First-principles data

Au1 Nb1 Zr2 in P4/mmm | DFT (LDA) (remark: doubtful) | mean Fermi velocity 3.601 10⁵ m/s